Calculated properties

compound  system  functional  remark  result
(101) surface of α-cristobalite SiO2 with 4.9 Q³ silanols per nm²  reaction O-H* + TiBr4 → O-TiBr3* + HBr (first ligand exchange), 1.63 nm² supercell  transition-state theory on RPBE//r²SCAN+rVV10  r2SCAN+rVV10 missed its lab check on barriers  log_10 r for barrier crossing from the gas phase (r in s⁻¹ per unoccupied site, p = 1 Torr, T = 100 °C) -15.3; log_10 r for barrier crossing from the gas phase (r in s⁻¹ per unoccupied site, p = 1 Torr, T = 200 °C) -12.2; log_10 r for barrier crossing from the gas phase (r in s⁻¹ per unoccupied site, p = 1 Torr, T = 300 °C) -10.1; log_10 r for barrier crossing from the gas phase (r in s⁻¹ per unoccupied site, p = 1 Torr, T = 400 °C) -8.7
silicon (100) surface in the 2×1 reconstruction with one chlorine atom at each end of every dimer  etch step (*Si)2(*SiCl)SiCl + HF(g) → (*Si)2(*SiCl)SiF + HCl(g) (HF replacing Cl), 1.18 nm² surface cell  transition-state theory on HSE06-D3(BJ)//r²SCAN+rVV10 with a ωB97M-V cluster correction  r2SCAN+rVV10 missed its lab check on barriers  common logarithm of the rate in s⁻¹ per empty site for crossing the barrier from the gas at 1 Torr and 25 °C -14.7; common logarithm of the rate in s⁻¹ per empty site for crossing the barrier from the gas at 1 Torr and 250 °C -7.1; common logarithm of the rate in s⁻¹ per empty site for crossing the barrier from the gas at 1 Torr and 600 °C -3.0; log10 of the rate constant in s⁻¹ for reaction from the adsorbed state at 25 °C -8.4
clean Si(001)-(2×1) surface  reaction Ge2H6(g) → Ge2H5* + H* (dissociative adsorption; Ge2H5 goes to the Ge atom and H to the Si atom) at neighbouring atoms of two dimers in one row (bare Si and bare Ge), 2.36 nm² surface cell  transition-state theory on RPBE//r²SCAN+rVV10  r2SCAN+rVV10 missed its lab check on barriers  lg(r/s⁻¹) per free surface site, gas → TS, 1 Torr, 400 °C -2.0; lg(r/s⁻¹) per free surface site, gas → TS, 1 Torr, 600 °C -1.4; lg(r/s⁻¹) per free surface site, gas → TS, 1 Torr, 800 °C -0.9; lg(r/s⁻¹) per free surface site, gas → TS, 1 Torr, 1000 °C -0.5